{"compound": "ordered AlP0.8Sb0.2", "space_group": "I-4", "method": "GFN1-xTB (tight binding)", "lowest optical phonon at the zone centre (negative if imaginary) [cm⁻¹]": 91.26}
{"compound": "Y3TiN4", "space_group": "Pm", "method": "HSE06", "computed band gap [eV]": 0.00}
{"compound": "MgO (magnesia)", "space_group": "Pm-3m", "method": "LDA", "remark": "doubtful: it includes the strain energy of another functional's geometry", "energy relative to the rocksalt structure [meV/atom]": 752.6}
{"compound": "GaClBrI", "space_group": "P21/m", "method": "HLE16", "mean electronic relative permittivity": 2.378, "long-wavelength refractive index (mean over directions)": 1.542}
{"compound": "Al2InP3", "space_group": "Imm2", "method": "SevenNet-0 (machine-learned potential)", "volume [Å³/atom]": 22.5}
{"compound": "BaSbAsO6", "space_group": "P312", "method": "PBEsol", "shear modulus (Hill average) [GPa]": 47.56, "Young's modulus (Hill average) [GPa]": 123.8, "elastic constant C11 [GPa]": 222.9, "elastic constant C12 [GPa]": 99.79, "elastic constant C13 [GPa]": 53.65}
{"compound": "ordered Sn0.1875Si0.3125Ge0.5", "space_group": "R3m", "method": "PBEsol", "formation energy [eV/atom]": 0.08}
{"compound": "YPd2CuGa2", "space_group": "P-3m1", "method": "WC", "density of states within about 0.2 eV of the Fermi level [states/eV per atom]": 0.463}
{"compound": "PtRhIn2", "space_group": "P4/mmm", "method": "vdW-DF3-opt1", "remark": "doubtful", "mean Fermi velocity [10⁵ m/s]": 6.187}
{"compound": "AlCuPt2", "space_group": "I4/mmm", "method": "PBEsol", "volume [Å³/atom]": 13.6}
{"compound": "Pb2CsFrF6", "space_group": "Fm-3m", "method": "PET-MAD-S 1.6+D3(BJ) (machine-learned potential)", "formation energy [eV/atom]": -2.75}
{"compound": "VRbOBr3Cl", "space_group": "P1", "method": "PBEsol", "transverse speed of sound in a polycrystal [km/s]": 1.122, "elastic Debye temperature [K]": 123.1}
{"compound": "In3Zn3Ag3Ti2Zr", "space_group": "Cmm2", "method": "WC", "remark": "doubtful: it includes the strain energy of another functional's geometry", "formation energy [eV/atom]": -0.16}
{"compound": "In6NP4As", "space_group": "R3", "system": "under biaxial strain of -2% in the (0001) plane", "method": "PBEsol", "remark": "without LO-TO splitting", "highest zone-center phonon frequency [cm-1]": 476}
{"compound": "ordered In0.25Al0.75P0.75As0.25", "space_group": "Pm", "system": "at the lattice parameters of GaAl3P3As", "method": "mTASK", "computed smallest direct gap [eV]": 2.808}
{"compound": "CaC2-type barium dioxide", "system": "under biaxial strain of -1.5% in the (110) plane", "method": "HSE06", "computed band gap [eV]": 3.75}
{"compound": "InAl5As3P3", "space_group": "P3m1", "system": "-3% biaxial strain in the (0001) plane", "method": "PET-OMAD-S (machine-learned potential)", "lowest optical phonon at the zone centre (negative if imaginary) [cm⁻¹]": 34.75}
{"compound": "Zn2Sn2AsBi3", "space_group": "C2", "method": "r²SCAN", "formation energy [eV/atom]": -0.01}
{"compound": "KMg4SbBi2", "space_group": "P4/mmm", "system": "[001] axis strained uniaxially by +2.4%", "method": "r²SCAN", "volume [Å³/atom]": 32.0}
{"compound": "TiNbMoZn", "space_group": "P4mm", "method": "PET-OMat-S (machine-learned potential)", "elastic constant C44 [GPa]": 39.11, "Poisson's ratio (Hill average)": 0.339, "longitudinal speed of sound in a polycrystal [km/s]": 5.233, "transverse speed of sound in a polycrystal [km/s]": 2.581, "elastic Debye temperature [K]": 340.1}
{"compound": "Li5NaBr2I4", "space_group": "Cmmm", "method": "PBEsol", "volume [Å³/atom]": 25.0}
{"compound": "Cr3TiN4", "space_group": "Pm-3m", "method": "BEEF-vdW", "remark": "not the ground state", "bulk modulus [GPa]": 233}
{"compound": "SnZrS3Te", "space_group": "P3m1", "method": "r2SCAN+rVV10", "lattice constant a [Å]": 3.743, "lattice constant c [Å]": 12.42, "density [g/cm³]": 4.779, "mean distance to the nearest neighbour [Å]": 2.627}
{"compound": "Ga4Sn3GeSe4", "space_group": "Cm", "method": "HSE06+D3(BJ)", "density of states within about 0.4 eV of the Fermi level [states/eV per atom]": 0.111}
{"compound": "Cr7Nb", "space_group": "I4/mmm", "method": "HSE06", "remark": "doubtful: a missing or small moment may come from starting with too little spin, or none", "formation energy [eV/atom]": 0.98}
{"compound": "Ca3SeC3", "space_group": "Cmmm", "system": "[010] axis strained uniaxially by +0.5%", "method": "MS1", "volume [Å³/atom]": 21.7}
{"compound": "LaPdNi4", "space_group": "Cmmm", "method": "optB88-vdW", "density of states within about 0.2 eV of the Fermi level [states/eV per atom]": 1.125, "spin polarisation near the Fermi level [%]": -30.43, "largest spin moment on one atom [μB]": 0.297}
{"compound": "TaScBa2O6", "space_group": "P4/mmm", "method": "SOGGA", "remark": "doubtful", "hole mass (harmonic mean over directions) [m_e]": 0.711}
{"compound": "Ga2Sc2Y3N7", "space_group": "I4/mmm", "method": "SevenNet-l3i5 (machine-learned potential)", "formation energy [eV/atom]": -1.20}
{"compound": "PbIn2CaBr6", "space_group": "R3", "system": "[0001] axis strained uniaxially by +1.5%", "method": "PBEsol", "static dielectric constant": 14.3}
{"compound": "YNbSi", "space_group": "P4/nmm", "method": "HISS", "volume [Å³/atom]": 20.6}
{"compound": "Fr3Cs2HBr4", "space_group": "C2/m", "method": "PBEsol", "remark": "doubtful", "hole mass (harmonic mean over directions) [m_e]": 2.410}